{"formula": "CuNi2O3", "sg": "C2/m", "xc": "r²SCAN+U", "average volume per atom [Å3/atom]": 9.4}
{"formula": "IrNi5TaSi", "sg": "P4/mmm", "xc": "r2SCAN", "computed bandgap [eV]": 0.00}